First-principles data

Q: What does r2SCAN meta-GGA give for CaSc3Ni8 in R3m?
A: The resistivity times mean free path along worst axis is 16.8 ×10⁻¹⁶ Ω m².

Task: estimate the r2SCAN meta-GGA result for SrMg4Ir in Pmma.
Answer: resistivity times mean free path along worst axis 39.0 ×10⁻¹⁶ Ω m²